According to PBE0, TiZrS4 (P-3m1) (+2.4% biaxial strain in the (0001) plane) has a calculated E$_{g}$ of 1.70 eV.

At the SevenNet-l3i5 (machine-learned potential) level, Mo1 O9 W2 (#65) (+1.2% biaxial strain in the (001) plane) shows a cell volume per atom of 16.0 Å3/atom.

At the PBE level, zinc-blende aluminium antimonide (-3.6% biaxial strain in the (001) plane) shows a ρ of 4.252 g/cm3, a mean NN distance of 2.665 angstrom, a minimum first-shell distance around Al of 2.665 angstrom, a maximum distance from Al to its first-shell neighbors of 2.665 angstrom and an out-of-plane strain normal to (001) of 3.305 %. Experimentally, unstrained AlSb (zincblende, F-43m) has a density of 4.279 g/cm³.

At the PBEsol level, Cd3 In1 (#71) (-1.6% uniaxial strain along [100]) (remark: doubtful) shows an E$_{strained}$ − E$_{unstrained}$ of 2.406 meV atom⁻¹.

According to PBEsol, C1 Ge1 Pb1 Si1 (#160) (at 8 GPa) has a cell volume per atom of 16.5 Å3/atom.

At the PBEsol level, B4 Co3 Fe1 Y2 (#21) shows a cell volume per atom of 11.6 Å3/atom.

According to PBE+D3(BJ), Hf5 S6 Se4 (#8) has a harmonic mean of the directional hole effective masses of 0.550 mₑ.

At the LDA level, As1 Ga1 In1 Sb1 (#25) shows a cell volume per atom of 27.7 Å3/atom.

According to AM05, Ge1 O4 Si1 (#216) has a ΔE$_{f}$ of -1.90 eV/atom.

According to PBE+D3(BJ), Al2 S1 Se1 (#187) (+1.6% biaxial strain in the (0001) plane) has an out-of-plane strain normal to (0001) of -0.885 %.

According to AM05, cubic SrNbO$_{3}$ (-2.4% biaxial strain in the (001) plane) (remark: doubtful: the k-mesh, or the interpolation on it, may be too coarse) has an electronic density of states at the Fermi level N(E$_{F}$) of 0.236 states/eV per atom.

At the PBEsol level, Al1 As5 Bi1 Ga5 (#156) shows a ΔE$_{f}$ of -0.22 eV/atom.

According to LAK, Zr4WC5 (R-3m) (+2% biaxial strain in the (0001) plane) has a mean density of states in a window of roughly ±0.2 eV centred on E$_{F}$ of 0.206 states/eV per atom.

According to CHGNet 0.3.0 (machine-learned potential), Co4 Ga1 Ge3 (#146) (+2% biaxial strain in the (11-20) plane) has a cell volume per atom of 12.6 Å3/atom.

At the SevenNet-l3i5 (machine-learned potential) level, Cs1 O6 Se1 Te1 (#74) shows a cell volume per atom of 14.9 Å3/atom.

According to PET-OMAD-S (machine-learned potential), C3 Si2 Ta3 Ti2 (#160) has a cell volume per atom of 12.8 Å3/atom.

At the PBE level, Nb1 O8 Sc1 Si2 (#119) shows a second-order elastic constant C$_{13}$ of 142.5 GPa, a second-order elastic constant C$_{33}$ of 446.8 GPa, a second-order elastic constant C$_{44}$ of 99.47 GPa, a Voigt-Reuss-Hill Poisson ratio ν$_{VRH}$ of 0.291, a speed of sound (longitudinal, polycrystalline) of 9.031 km s⁻¹ and a S-wave velocity of the polycrystalline material of 4.901 km s⁻¹.

According to GFN1-xTB (tight binding), CSi13 (R3) has an electron band mass of 0.43 mₑ.

According to r2SCAN+rVV10, Pd2Ge (P63/mmc) (at 4.5 GPa) has a mean density of states in a window of roughly ±0.2 eV centred on E$_{F}$ of 0.473 states/eV per atom.

According to r2SCAN, AuSi2N3 (Cmc21) (+1.2% biaxial strain in the (100) plane) has a calculated E$_{g}$ of 2.07 eV.

According to PBEsol, MgCd5S3Se3 (Pm) has a unit-cell edge length a of 7.257 angstrom, a b lattice parameter of 4.200 angstrom, a c-axis lattice parameter of 10.27 angstrom, a ρ of 4.877 g/cm3, a mean NN distance of 2.528 angstrom and a cell angle beta (conventional cell) of 90.12 degrees.

At the PBE level, indium gallium zinc oxide (#160) (-1% biaxial strain in the (0001) plane) (remark: doubtful) shows a harmonic mean of the directional hole effective masses of 1.008 mₑ.

At the PBE level, Au1 C1 N1 S1 (#186) shows a lowest zone-centre optic mode frequency (negative when imaginary) of -72.52 cm⁻¹.

At the r2SCAN level, BeSeO4 (I-4) (remark: doubtful) shows a harmonic mean of the directional hole effective masses of 2.712 mₑ.